Calculated properties

[PBEsol+Gutzwiller] Hf₄Ti₂C (#166): mass enhancement by the Gutzwiller approximation = 1.02, electronic heat capacity coefficient γ by the Gutzwiller approximation, per formula unit = 11.5 mJ/(mol K²), root-mean-square local moment along one axis by the Gutzwiller approximation, on the most magnetic site = 1.51 μB
[PBEsol+Gutzwiller] α-Ti₃SiC₂: mass enhancement by the Gutzwiller approximation = 1.06, root-mean-square local moment along one axis by the Gutzwiller approximation, on the most magnetic site = 1.53 μB
[PBEsol+Gutzwiller] ScRu₂In (#225): mass enhancement by the Gutzwiller approximation = 1.05, electronic heat capacity coefficient γ by the Gutzwiller approximation, per formula unit = 11.1 mJ/(mol K²), root-mean-square local moment along one axis by the Gutzwiller approximation, on the most magnetic site = 1.39 μB